Zn2(O2)F4 in C2/m by r2SCAN+rVV10 → electrons per atom (filled shells, Zn 3d) 10, band centre from the valence band top (filled shells, Zn 3d) -4.54 eV, electrons per atom (filled shells, O 2p) 3.7, band centre from the valence band top (filled shells, O 2p) -4.65 eV, electrons per atom (filled shells, F 2p) 5.8, band centre from the valence band top (filled shells, F 2p) -4.27 eV
AgCuAlF6 in C2/c by r2SCAN+U → electrons per atom (filled shells, F 2p) 5.7, band centre from the valence band top (filled shells, F 2p) -4.64 eV
BaMn2O6Tb in #14 by r2SCAN+U → electrons per atom (filled shells, O 2p) 5.1, band centre from the Fermi level (filled shells, O 2p) -3.41 eV
InRu4Sc3 in #166 by r2SCAN → electrons per atom (filled shells, Sc 3d) 1.8, band centre from the Fermi level (filled shells, Sc 3d) -1.84 eV, electrons per atom (filled shells, Ru 4d) 7.5, band centre from the Fermi level (filled shells, Ru 4d) -1.66 eV, electrons per atom (filled shells, In 5s) 1.1, band centre from the Fermi level (filled shells, In 5s) -6.41 eV
CoGa5Ti in #123 by r2SCAN → electrons per atom (filled shells, Ti 3d) 3.0, band centre from the Fermi level (filled shells, Ti 3d) -2.27 eV, electrons per atom (filled shells, Co 3d) 8.1, band centre from the Fermi level (filled shells, Co 3d) -2.05 eV, electrons per atom (filled shells, Ga 4s) 1.0, band centre from the Fermi level (filled shells, Ga 4s) -7.24 eV
Au3ClLa4O4 in #38 by r2SCAN → electrons per atom (filled shells, La 5d) 1.3, band centre from the valence band top (filled shells, La 5d) -3.44 eV, electrons per atom (filled shells, La 4f) 0.2, band centre from the valence band top (filled shells, La 4f) -2.70 eV, electrons per atom (filled shells, Au 5d) 9.7, band centre from the valence band top (filled shells, Au 5d) -3.04 eV
CrNbMoO6 in C2/c by r2SCAN+U → electrons per atom (filled shells, Cr 3d) 4.1, band centre from the valence band top (filled shells, Cr 3d) -2.99 eV, electrons per atom (filled shells, Nb 4d) 2.5, band centre from the valence band top (filled shells, Nb 4d) -5.36 eV, electrons per atom (filled shells, Mo 4d) 3.7, band centre from the valence band top (filled shells, Mo 4d) -3.96 eV
AsSbSe3 in #11 by r2SCAN+rVV10 → electrons per atom (filled shells, Se 4p) 4.3, band centre from the valence band top (filled shells, Se 4p) -2.77 eV
AlBa2Ge2Sr in #72 by r2SCAN → electrons per atom (filled shells, Ba 5p) 6.0, band centre from the Fermi level (filled shells, Ba 5p) -14.36 eV, electrons per atom (filled shells, Al 3p) 2.1, band centre from the Fermi level (filled shells, Al 3p) -4.10 eV, electrons per atom (filled shells, Ge 4s) 1.6, band centre from the Fermi level (filled shells, Ge 4s) -8.06 eV
NiRu5V4 in #123 by r2SCAN → electrons per atom (filled shells, V 3d) 3.8, band centre from the Fermi level (filled shells, V 3d) -2.75 eV, electrons per atom (filled shells, Ni 3d) 8.8, band centre from the Fermi level (filled shells, Ni 3d) -1.76 eV, electrons per atom (filled shells, Ru 4d) 7.3, band centre from the Fermi level (filled shells, Ru 4d) -3.39 eV
AlB14Li in #74 by r2SCAN → electrons per atom (filled shells, Al 3p) 1.3, band centre from the valence band top (filled shells, Al 3p) -8.14 eV, electrons per atom (filled shells, B 2p) 2.5, band centre from the valence band top (filled shells, B 2p) -4.79 eV
LaNi4Zn in #65 by r2SCAN → electrons per atom (filled shells, La 5d) 2.6, band centre from the Fermi level (filled shells, La 5d) -2.80 eV, electrons per atom (filled shells, La 4f) 0.3, band centre from the Fermi level (filled shells, La 4f) -1.76 eV, electrons per atom (filled shells, Ni 3d) 8.9, band centre from the Fermi level (filled shells, Ni 3d) -1.68 eV
KVMoF6 in P312 by r2SCAN+U → electrons per atom (filled shells, F 2p) 5.6, band centre from the valence band top (filled shells, F 2p) -6.16 eV
Hf3TiCr8 in P3m1 by r2SCAN → electrons per atom (filled shells, Hf 5d) 3.1, band centre from the Fermi level (filled shells, Hf 5d) -1.77 eV, electrons per atom (filled shells, Ti 3d) 2.8, band centre from the Fermi level (filled shells, Ti 3d) -1.32 eV, electrons per atom (filled shells, Cr 3d) 5.2, band centre from the Fermi level (filled shells, Cr 3d) -1.68 eV
La3Mn2Ga9 in Immm by r2SCAN → electrons per atom (filled shells, La 5d) 2.3, band centre from the Fermi level (filled shells, La 5d) -2.62 eV, electrons per atom (filled shells, La 4f) 0.2, band centre from the Fermi level (filled shells, La 4f) -1.78 eV, electrons per atom (filled shells, Mn 3d) 5.5, band centre from the Fermi level (filled shells, Mn 3d) -3.23 eV
Ir4Sn4Sr3 in #217 by r2SCAN → electrons per atom (filled shells, Ir 5d) 8.2, band centre from the Fermi level (filled shells, Ir 5d) -2.61 eV, electrons per atom (filled shells, Sn 5s) 1.5, band centre from the Fermi level (filled shells, Sn 5s) -7.82 eV, electrons per atom (filled shells, Sn 5p) 3.1, band centre from the Fermi level (filled shells, Sn 5p) -2.94 eV
NbNiSb in Pnma by r2SCAN → electrons per atom (filled shells, Nb 4d) 4.5, band centre from the Fermi level (filled shells, Nb 4d) -2.61 eV, electrons per atom (filled shells, Ni 3d) 9.0, band centre from the Fermi level (filled shells, Ni 3d) -2.42 eV, electrons per atom (filled shells, Sb 5s) 1.5, band centre from the Fermi level (filled shells, Sb 5s) -11.11 eV
At2HgO6 in #4 by r2SCAN → electrons per atom (filled shells, Hg 5d) 9.9, band centre from the valence band top (filled shells, Hg 5d) -4.65 eV, electrons per atom (filled shells, At 6p) 2.0, band centre from the valence band top (filled shells, At 6p) -5.09 eV, electrons per atom (filled shells, O 2p) 4.9, band centre from the valence band top (filled shells, O 2p) -2.39 eV
Ca2FeB10 in Pbam by r2SCAN → electrons per atom (filled shells, Fe 3d) 6.5, band centre from the Fermi level (filled shells, Fe 3d) -3.15 eV, electrons per atom (filled shells, B 2p) 2.6, band centre from the Fermi level (filled shells, B 2p) -4.46 eV
AuPt3Sn4Sr2 in #115 by r2SCAN → electrons per atom (filled shells, Sn 5p) 3.0, band centre from the Fermi level (filled shells, Sn 5p) -3.24 eV
BiO6Sr3 in #14 by r2SCAN → electrons per atom (filled shells, Bi 6s) 1.0, band centre from the Fermi level (filled shells, Bi 6s) -7.82 eV, electrons per atom (filled shells, Bi 6p) 1.1, band centre from the Fermi level (filled shells, Bi 6p) -3.21 eV, electrons per atom (filled shells, O 2p) 5.1, band centre from the Fermi level (filled shells, O 2p) -1.23 eV
STe2Y3 in #12 by r2SCAN+rVV10 → electrons per atom (filled shells, Y 4d) 2.2, electrons per atom (filled shells, Te 5s) 1.6, band centre from the Fermi level (filled shells, Te 5s) -12.69 eV, electrons per atom (filled shells, Te 5p) 4.5, band centre from the Fermi level (filled shells, Te 5p) -4.31 eV, electrons per atom (filled shells, S 3p) 4.5
CrGd2MnO6 in #14 by r2SCAN+U → electrons per atom (filled shells, Mn 3d) 4.9, band centre from the valence band top (filled shells, Mn 3d) -4.17 eV, electrons per atom (filled shells, O 2p) 5.0, band centre from the valence band top (filled shells, O 2p) -3.64 eV
Cu7Pd in #225 by r2SCAN → electrons per atom (filled shells, Pd 4d) 9.5, band centre from the Fermi level (filled shells, Pd 4d) -3.31 eV, electrons per atom (filled shells, Cu 3d) 9.8, band centre from the Fermi level (filled shells, Cu 3d) -2.77 eV
Cl6In2KSc in #148 by r2SCAN+rVV10 → electrons per atom (filled shells, K 3p) 6.0, band centre from the valence band top (filled shells, K 3p) -12.36 eV, electrons per atom (filled shells, Sc 3d) 1.5, electrons per atom (filled shells, In 5s) 1.9, band centre from the valence band top (filled shells, In 5s) -1.73 eV, electrons per atom (filled shells, In 5p) 0.8
LiTl2RhCl6 in P-3m1 by r2SCAN+rVV10 → electrons per atom (filled shells, Tl 6s) 2.0, band centre from the valence band top (filled shells, Tl 6s) -3.43 eV, electrons per atom (filled shells, Tl 6p) 0.7, electrons per atom (filled shells, Rh 4d) 7.6, band centre from the valence band top (filled shells, Rh 4d) -2.16 eV, electrons per atom (filled shells, Cl 3p) 5.4
Ag4AlZn3 in #123 by r2SCAN → electrons per atom (filled shells, Ag 4d) 9.8, band centre from the Fermi level (filled shells, Ag 4d) -5.67 eV, electrons per atom (filled shells, Zn 3d) 10, band centre from the Fermi level (filled shells, Zn 3d) -7.93 eV, electrons per atom (filled shells, Al 3p) 2.7, band centre from the Fermi level (filled shells, Al 3p) -4.13 eV
CuGe8La4 in #25 by r2SCAN → electrons per atom (filled shells, Ge 4s) 1.4, band centre from the Fermi level (filled shells, Ge 4s) -8.05 eV, electrons per atom (filled shells, Ge 4p) 2.7, band centre from the Fermi level (filled shells, Ge 4p) -2.38 eV
InIr4La2Sb3 in #115 by r2SCAN → electrons per atom (filled shells, La 5d) 2.2, band centre from the Fermi level (filled shells, La 5d) -2.73 eV, electrons per atom (filled shells, La 4f) 0.2, band centre from the Fermi level (filled shells, La 4f) -1.93 eV, electrons per atom (filled shells, Ir 5d) 8.2, band centre from the Fermi level (filled shells, Ir 5d) -2.92 eV
C4H16B2N2 in #2 by r2SCAN+rVV10 → electrons per atom (filled shells, N 2p) 3.5, band centre from the valence band top (filled shells, N 2p) -4.65 eV
Ti2Te in I4/mmm by r2SCAN → electrons per atom (filled shells, Ti 3d) 3.1, band centre from the Fermi level (filled shells, Ti 3d) -1.64 eV, electrons per atom (filled shells, Te 5s) 1.7, band centre from the Fermi level (filled shells, Te 5s) -13.22 eV, electrons per atom (filled shells, Te 5p) 4.3, band centre from the Fermi level (filled shells, Te 5p) -5.18 eV
AuGe2SrZn in #119 by r2SCAN → electrons per atom (filled shells, Ge 4p) 3.6, band centre from the Fermi level (filled shells, Ge 4p) -3.22 eV